Computed values

* MoF6 adsorbed on Mo(110) with an F precoverage of 7.1 nm⁻², surface cell area 1.12 nm²: rev-vdW-DF2 (remark: the layer rearranges into a higher form than its reference, and a lower one may exist; an adsorbed state may be short-lived) minimum adsorbate–surface F–Mo distance 2.10 Å, longest Mo-F bond length in the adsorbate 2.06 Å
* atomic F adsorbed on bare β-Mo2N(001), surface concentration 0.69E14 cm-2: rev-vdW-DF2 (remark: the surface is metastable, as it has a lower form; a bond of the surface opens) shortest F-Mo bond length between adsorbate and surface 1.92 Å